formula & space group & case & method & result \\
\hline
Ge$_3$Si$_7$C$_2$ & P3m1, #156 & - & HSE06 & electronic density of states near the Fermi level (within about 0.4 eV) 0.051 states/eV per atom \\
Pt$_3$Ag$_3$Te$_8$ & R$\bar{3}$m, #166 & neutral Te antisite on the Ag site (6-fold site), supercell of 28 atoms & TASK & electronic density of states near the Fermi level (within about 0.4 eV) 0.406 states/eV per atom \\
AsP & R$\bar{3}$m, #166 & substitutional Te on the P site, on 1 of 26 sublattice sites & rVV10 & electronic density of states near the Fermi level (within about 0.4 eV) 0.228 states/eV per atom \\
Fe$_2$NiZnN & P4/mmm, #123 & - & r2SCAN & electronic density of states near the Fermi level (within about 0.4 eV) 0.523 states/eV per atom; spin polarisation near the Fermi level -57.14 %; highest spin magnetic moment among all atomic sites 2.472 μB \\
Ga$_5$N$_4$As & R3m, #160 & neutral N vacancy (site 4 of 4), supercell of 30 atoms & SOGGA & electronic density of states near the Fermi level (within about 0.4 eV) 0.191 states/eV per atom \\
Ag$_{14}$SnGe & Amm2, #38 & neutral Ag vacancy (site 5 of 7), supercell of 32 atoms & PBEsol & electronic density of states near the Fermi level (within about 0.4 eV) 0.304 states/eV per atom \\
TaNb$_3$As$_2$P$_2$ & C2, #5 & neutral As vacancy (site 1 of 2), supercell of 32 atoms & rev-vdW-DF2 & electronic density of states near the Fermi level (within about 0.4 eV) 0.400 states/eV per atom \\
La$_2$PtZn$_3$Ga$_4$ & P$\bar{4}$m2, #115 & neutral interstitial Ga, supercell of 30 atoms & r2SCAN+D3(BJ)-ATM & electronic density of states near the Fermi level (within about 0.4 eV) 0.325 states/eV per atom \\
TiCoSi & P$\bar{6}$2m, #189 & substitutional Mn on the Ti site, on 1 of 9 sublattice sites & PBEsol & electronic density of states near the Fermi level (within about 0.4 eV) 0.736 states/eV per atom; spin polarisation near the Fermi level -2.14 %; total spin moment m$_s$ of the cell 2.457 μB; highest spin magnetic moment among all atomic sites 2.328 μB \\
HfAg$_4$ & I4/mmm, #139 & - & LDA & electronic density of states near the Fermi level (within about 0.4 eV) 0.508 states/eV per atom \\
Ba$_3$Sr$_3$AgZn$_2$ & P31m, #157 & substitutional Ga on the Zn site, on 1 of 6 sublattice sites & r2SCAN & electronic density of states near the Fermi level (within about 0.4 eV) 1.140 states/eV per atom \\
B2 WMo & - & neutral Mo antisite on the W site, supercell of 32 atoms & PBEsol+SOC & electronic density of states near the Fermi level (within about 0.4 eV) 0.548 states/eV per atom \\